Sr2Cu2ZnO2S2 in I4/mmm | r²SCAN+D3(BJ)-ATM | formation energy: -1.71 eV per atom
Zr5N5O2 in C2/m, neutral N interstitial, 36-atom cell | r²SCAN | largest shift of a host atom: 0.350 Å
MnPtNi2N in P4/mmm, vanadium-on-Mn substitution, sublattice concentration 1/8 | r²SCAN+rVV10 | substitution energy: -0.55 eV
ordered Zr0.5Ti0.5Se2 in P2/m, point defect Rh_Ti, 12.5% Rh doping | rVV10 | density of states within about 0.4 eV of the Fermi level: 0.238 states/eV per atom
PdNiSn4 in P21/c, (010) surface, 3.5 Å film | HSE03 | work function: 4.25 eV
MnRu3Ga2 in P2/m | PBEsol+DMFT | largest lasting moment of a d shell in the paramagnet: 3.004 μB | largest instantaneous moment of a d shell: 3.294 μB
Ca3Ag2Al7 in R-3m, neutral point defect C_i, supercell of 48 atoms | MS-PBEl | density of states within about 0.4 eV of the Fermi level: 0.353 states/eV per atom
Ga5PAs3Sb in R3m | PBEsol+D3(BJ) | computed gap between filled and empty levels: 0.000 eV
In4AlN2As3 in P1, neutral point defect O_i, supercell of 30 atoms | r²SCAN | largest shift of a host atom: 2.553 Å
TaPt2S2Se4 in P3m1, neutral Se vacancy (site 1 of 4), 36-atom cell, from the pure elements | r²SCAN+rVV10 (remark: doubtful: it includes the strain energy of another functional's geometry) | formation energy: 1.87 eV
Zr2Cu2Ga3 in P2_1/m, neutral point defect H_i, supercell of 28 atoms | r²SCAN | largest shift of a host atom: 0.132 Å
Y4SbAsSe2 in P2/m, point defect Ge_As, sublattice concentration 1/4 | GGA-PBEsol | density of states within about 0.4 eV of the Fermi level: 0.331 states/eV per atom